DFT results

| Crystal | Case | Theory | Quadrupole coupling eQVzz/h of ⁶⁹Ga [MHz] | Field-gradient asymmetry η | Net spin on the atom (in its Voronoi cell) [electrons] | Net s spin on the atom (in its PAW sphere) [electrons] | Net p spin on the atom (in its PAW sphere) [electrons] | Net d spin on the atom (in its PAW sphere) [electrons] |
|---|---|---|---|---|---|---|---|---|
| wurtzite GaN | P incorporated on the N sublattice, charge +1, spin 1/2, about C1 symmetry, nucleus: Ga with 4 N at 1.92 to 1.97 Å, 4.98 Å from the atom with the most spin | HSE06 | 11.5 | 0.65 | 0.004 | -0.001 | 0.004 | 0.004 |